Computed values

the gas-phase insertion SiCl(CH3)3 + SiF2 → CH3Si(CH3)2SiClF2 by r²SCAN-D4//ωB97X-D3(BJ) → reaction enthalpy ΔHr (298 K) -142.4 kJ mol⁻¹
cubic ordered In0.25Al0.75P (space group P-43m, No. 215), point defect Mo_i, atomically ordered alloy by r2SCAN meta-GGA → dNN(Mo–Al) at q = +3 2.64 Å, dNN(Mo–Al) at q = +2 2.56 Å, dNN(Mo–Al) at q = +1 2.53 Å, dNN(Mo–Al) at q = 0 2.51 Å
HfZrO4 (space group Pc), N on O's site next to Y on Hf's site, polar orthorhombic phase, Hf and Zr in alternate (001) planes, charge +2, on the O site with 2 Zr at 2.04 to 2.16 Å and 1 Hf at 2.13 Å by r2SCAN meta-GGA (remark: such values missed their lab check) → O 1s BE shift vs. defect-free bulk in the initial-state approximation (single atom 3.8 Å from the defect centre, higher-valued of 2 environments at this distance) 0.51 eV, ΔEB(O 1s) w.r.t. perfect bulk (initial-state approx., 1 atom, 4.0 Å from defect center) 0.21 eV, ΔEB(O 1s) w.r.t. perfect bulk (initial-state approx., 1 atom, 4.4 Å from defect center) 0.55 eV, ΔEB(O 1s) w.r.t. perfect bulk (initial-state approx., 1 atom, 4.6 Å from defect center) 0.57 eV
pristine CaO(100) surface, reaction Ca* + CH3OH(g) → Ca(OCH3)* + H* (on O) at a top Ca atom (originally bonded to 5 O), 1.37 nm² surface cell by HSE06-D3(BJ)//r²SCAN+rVV10 (remark: not checked against measurements) → ΔE of ligand uptake -1.18 eV
the gas-phase oxidative addition CuI + H2O → CuH(OH)I by CCSD(T)//ωB97X-D3(BJ) (remark: the same calculation in ωB97M-V missed its lab check on transition metals' reaction enthalpies; a large T1 diagnostic; a species has a lower, rearranged form; a species is a high-lying triplet, not what would really form) → reaction enthalpy ΔHr (298 K) 251.0 kJ mol⁻¹
Si dangling bond with mixed Ge/O/Si backbonding near the interface of a HfO2/SiO2 stack on Si0.75Ge0.25(001) pseudomorphic to Si, 0.6 Å into the Si0.75Ge0.25 from interface 1, the upper (001) face of Si0.75Ge0.25 against SiO2, total charge 0, reaction: Si• + H2O → Si-OH + H by HSE06 hybrid DFT (remark: one path at one site in one model; the released atom ends up bonded, not free; an end point may not be fully relaxed; the path dips below its start; not checked against measurements) → forward barrier height 0.44 eV
aqueous H2PO4⁻ scission of the Si-O bond of Si(OH)2-O within the cyclic cluster Si(OH)2O(SiH2O)3, a SiO2 model, plus 3 explicit H2O, etchant conc. 1 M, proceeding associatively on a path other than the lowest found by r²SCAN-D4/SMD//B3LYP-D4 (remark: this method missed its lab check) → effective activation Gibbs energy at 25 °C (maximum rise above the lowest preceding minimum, reactants included) 64.3 kJ mol⁻¹
In(CH3)3·(CH3)3CNH2 adduct preceding gas-phase protolysis to In((CH3)3CNH)(CH3)2 and CH4, singlet state by ωB97X-D3(BJ) → separation of the hydrogen and carbon atoms between which the reaction forms a bond 3.06 Å, Mayer bond order of the H–C bond formed in the reaction 0.00
monoclinic InGaZnO4 (IGZO) (space group P2/m, No. 10), W_In-Va_Zn pair, Ga and Zn ordered in rows, charge 0, spin 1/2, on the In site with 6 O at a mean 2.19 Å, about C1 symmetry, nucleus: W with 7 O at 1.87 to 2.60 Å, part of the defect and with the most spin by r²SCAN on HSE06 geometries (remark: sensitive to the k-mesh) → site spin magnetisation (Voronoi-cell integration) 0.730 electrons
monolayer hexagonal BN (h-BN), freestanding, one impact of a neutral 15 eV Ar atom, incident along the normal, aimed at a point 0.1 Å from the highest B atom, on a line that passes 0.10 Å from B at the top and 1.38 Å from N at the top, slab at 0 K by RPBE molecular dynamics (remark: not checked against measurements; one trajectory, not a mean) → number of ruptured substrate bonds in the final configuration 0.00
pristine Mo(110) slab, band of the skeletal bend at C bonded to two C, Mo and N (mixed with the symmetric Mo-N stretch of NH bonded to C and two Mo; the 3rd highest in wavenumber of 3 such; one mode per cell) at the reacting site after the step aniline → NHPh* + H* (aniline dissociates at a bond to H), cell area 1.1 nm² by DFT (PBEsol) (remark: such values missed their lab check in r2SCAN+rVV10; the product may have lower forms) → harm. freq. 469 cm⁻¹
alpha-alumina (space group R-3c, No. 167), Si_Al-H_i pair, total magnetic moment 1 μB for q = +1 and 0 μB for q = 0, metastable configuration at q = 0 by HSE06 hybrid DFT (remark: one charge is never the lowest (negative U); such values missed their lab check) → E_rel (q = +1, from the q = 0 geometry) 2.44 eV, electron–phonon coupling strength (Huang–Rhys factor) in charge state +1, from the geometry of charge state 0 42, effective vibrational energy ħΩ of the charge +1 state along the +1/0 configuration coordinate 53 meV, E_rel (q = 0, from the q = +1 geometry) 2.38 eV, electron–phonon coupling strength (Huang–Rhys factor) in charge state 0, from the geometry of charge state +1 40, effective vibrational energy ħΩ of the charge 0 state along the +1/0 configuration coordinate 54 meV
HfO2 (polar orthorhombic, No. 29) doped with Mg and W on 3.12% and 3.12% of the cation sites respectively, no applied stress, one SQS realization with cell contents Hf30MgWO64 by r²SCAN+rVV10 → CN_eff(Mg) 6.3, average bond length of Mg 2.158 Å, CN_eff(Hf) 6.7, average bond length of Hf 2.128 Å, CN_eff(W) 6.4, average bond length of W 1.974 Å
cubic calcium fluoride, La interstitial migration, path: the lowest for long-range travel, charge +3 by r2SCAN meta-GGA (remark: it may have changed its form; not checked against measurements) → energy barrier to migration with the cell volume changed hydrostatically by -1.5% 3.336 eV, migration energy at -2% biaxial strain in the (001) plane for the most favorable orientation 3.395 eV
aqueous [Mn(C6H5O7)(OH)(H2O)4]²⁻, distorted octahedral, sextet, ligand bound by 1 carboxyl O, protonated at alcohol O; ligand, in any protonation state: citrate by B3LYP-D4/C-PCM with no outer waters → O–H bond length of the H with the most positive partial charge 0.969 Å, zero-point energy correction 596.0 kJ mol⁻¹, manganese coordination number (CN) 6
aqueous cleavage of the Si-C bond of Si(OH)F2-CH2SiH3 (a cluster model of SiC or SiCO) by HF with H3O⁺, associative route in 1 M pre-associated etchant with 3 extra explicit solvent waters by r²SCAN-D4/SMD//B3LYP-D4 (remark: this method missed its lab check; the change with temperature is unreliable) → decadic logarithm of the Eyring–Polanyi rate per bond in s⁻¹ at 80 °C with the pre-formed etchant complex at 1 mol dm⁻³ -8.6
a free-standing (0001) film of 7 cation layers cut from α (corundum, R-3c) Al2O3, indexed on a 4.8 × 4.8 × 13.0 Å cell, 2×2 cell, bare, doped with 1 Sc for Al per 78 Å² cell, dopants in the second cation layer by PBEsol on r²SCAN+rVV10 geometries (remark: not checked against measurements) → solution energy (taking up bixbyite Sc2O3 and giving off corundum) 0.964 eV per Sc, vacuum-level offset of the doped film minus that of the undoped film (dopant-side face relative to the opposite face) -0.10 eV
orthorhombic IrSi (iridium monosilicide) (space group Pnma, No. 62), Ga impurity, chemical-potential range limited by precipitation of the pure elements or by vacancies forming spontaneously, without other compounds as competing phases by RPBE on r²SCAN geometries (remark: the same calculation in r2SCAN missed its lab check) → Q (V_Si mechanism, equilibrium, Ir-rich, from the most stable site) 2.85 eV, equilibrium activation energy Q for diffusion via Si vacancies in the Si-rich limit, measured from its lowest-energy site 5.25 eV
the reaction AlHCl2* → AlHCl* + Cl* on Al-terminated D023-ZrAl3(110) by optB88-vdW//rev-vdW-DF2 (remark: this method puts whole depositions too far uphill) → ΔE of reaction with adsorbates at infinite separation 0.14 eV
ordered In0.5Ga0.5As, primary In recoil, CuAu-ordered ZB, knock-on atom with 4 As neighbours, 144-atom box at 0 K, recoil direction [-0.48 -0.73 1], 14° off the nearest bond, undeflected path passing 0.6 Å from the As atom 2.5 Å ahead, single 10.9 eV recoil run by r2SCAN meta-GGA (remark: not checked against measurements) → trajectory's peak potential energy above that of the defect-free crystal 9.18 eV
diffusion of the N vacancy along the Σ5 (310)[001] symmetric tilt grain boundary in rock-salt TiN by DFT (PBEsol) (remark: not checked against measurements) → diffusion barrier along [001] 2.55 eV, diffusion barrier along [1-30] 2.41 eV, migration barrier along the easiest direction, referenced to bulk -1.30 eV, migration barrier in the easiest direction minus the bulk's, plus the segregation energy -1.67 eV
an O vacancy in amorphous In-Zn oxide (In:Zn = 1:2), 156-atom sample no. 2, Fermi level at the conduction band minimum, against ½O2 by HISS (remark: a learned potential made the glass; not checked against measurements) → formation energy E^f[X^q] of the lowest-energy site, q = +2 2.47 eV
the reaction Si2Cl6* → 2 SiCl3* on Si-terminated C54-TiSi2(111) precovered with 8.8 CH3 per nm², 1.36 nm² cell by RPBE//rev-vdW-DF2 (remark: the surface itself rearranges; the layer rearranges into a higher form than its reference, and a lower one may exist; may include a further rebuilding of the surface; only an estimate, as no saddle converged; the clean surface's value is doubtful) → transition-state energy relative to that on the clean surface, both referenced to the gas phase 5.30 eV
[Y(HSO4)(H2O)8]²⁺ complex in water, tricapped trigonal prismatic, singlet, ligand bound by 1 sulfuryl O, protonated at sulfuryl O; ligand, in any protonation state: sulfate by B3LYP-D4/C-PCM with no outer waters → bond length from Y to the sulfuryl O of the ligand 2.454 Å, shortest Y–O(aqua) bond length 2.401 Å, Y–H2O bond length (max) 2.527 Å
amorphous 1:3:6 indium-gallium-zinc oxide, O atom (neighbours Ga at 1.83 Å (which has 4 O), Ga at 2.00 Å (4 O), In at 2.22 Å (6 O); 5.35 Å from the defect) at an O vacancy holding one H (charge 0; as H on metal; the missing O was bonded to 1 Ga and 3 Zn; nearest metals Zn at 1.5 Å, Ga at 2.0 Å, Zn at 2.5 Å, Ga at 3.1 Å and Zn at 3.1 Å) by HSE06 on r²SCAN geometries (remark: not checked against measurements; a learned potential made the glass; this form is never the stable one in HSE06) → isotropic ¹⁷O hyperfine constant a_iso -38.3 MHz, principal ¹⁷O hyperfine coupling constant of smallest magnitude -28.0 MHz, oxygen-17 principal hyperfine parameter A of intermediate magnitude -28.1 MHz, largest-magnitude principal component of the oxygen-17 hyperfine interaction -58.9 MHz
CdF2(111) surface, reaction Cd* + F* + H(Me2amd)(g) → Cd(Me2amd)* + HF(g) (Me2amd = N,N'-dimethylacetamidinate) at a top Cd atom (originally bonded to 7 F), 1.50 nm² surface cell by HSE06-D3(BJ)//r²SCAN+rVV10 (remark: not checked against measurements; a state may be metastable) → ΔE of ligand uptake 0.09 eV
iridium interstitial in amorphous HfAl2O5, defect charge +1, EF at mid-gap, mean over cells (lowest-energy site in each) by r2SCAN meta-GGA (remark: not checked against measurements; a learned potential made the glass; the glass settled further in some cells) → dissolution energy relative to bulk Ir 2.67 eV, formation energy with μ_Ir set to the energy of an isolated Ir atom -4.44 eV
clean monoclinic ZrO2(-111) surface, Cl atom (bonded to Si) of intact adsorbed SiHCl3, coverage = 0.75/nm2 by r²SCAN+rVV10 (remark: at best metastable, as a reacted form is lower) → bond length d(Cl-Si) 2.09 Å, height z (z = 0 at the top heavy atom of the adsorbate-free surface) 3.1 Å
perovskite SrTiO3 with 1 In for Ti and 1 Nb for Ti in 8 formula units, lowest arrangement found, stress-free, space group P1, pseudocubic axes a ≤ b ≤ c, single domain at 0 K and fixed strain by r²SCAN+rVV10 with PBEsol's Born charges and ε∞ (remark: this method missed its lab check; functionals disagree over twofold along one direction; the cell is polar, so this may be a frozen ferroelectric's response; omits the quantum motion that keeps real SrTiO3 non-polar) → static relative permittivity εr (lowest principal value) 63.2, intermediate principal static dielectric constant 172, highest principal value of the static permittivity tensor 216
reaction Pt(acac)2(g) + 3 HCHO(g) → Pt(s) + 3 C2H4(g) + 7 CO(g) + 4 H2(g), acac: acetylacetonate by rev-vdW-DF2 (remark: this method missed its lab check, putting depositions too far uphill) → electronic energy of reaction 7.06 eV, ΔG_rxn (200 °C, each gas at 1 bar) -1.17 eV, ΔG_rxn (300 °C, each gas at 1 bar) -2.63 eV, ΔG_rxn (400 °C, each gas at 1 bar) -4.08 eV
alpha-gallium nitride, B_Ga-Be_Ga pair, charge 0, spin 1/2, about Cs symmetry, nucleus: Be with 3 N at 1.70 to 1.71 Å, part of the defect, 2.83 Å from the atom with the most spin by DD-PBE0 on HSE06 geometries → ⁹Be Fermi contact parameter 0.52 MHz, ⁹Be anisotropic hyperfine parameter b (A∥ = a + 2b) -0.46 MHz, ⁹Be quadrupole coupling constant 2.14 MHz, site spin magnetisation (Voronoi-cell integration) 0.006 electrons
protonolysis reaction Ga(C2H5)F2(g) + HF(g) → GaF3(g) + C2H6(g) by CCSD(T)//ωB97X-D3(BJ) (remark: the same calculation in ωB97M-V missed its lab check on activation energies; its basis overbinds saddles with such heavy atoms, so the barrier is probably too low) → enthalpy barrier at 298 K with respect to the free reactants on the singlet potential energy surface 52.9 kJ mol⁻¹